First-principles data

CuC5N3H4S (P21), at 4 GPa / HSEsol / calculated band gap 2.36 eV
YSc$_2$InN$_4$ (No. 119), -2% uniaxial strain along [110] / GGA-PBEsol / calculated band gap 0.57 eV